Q: What does HSE06 give for a W substitutional on Zr in zirconium monosulfide [I4₁md] (1/18 substitution) (remark: doubtful: it includes the strain energy of another functional's geometry)?
A: The substitution energy is 4.86 eV.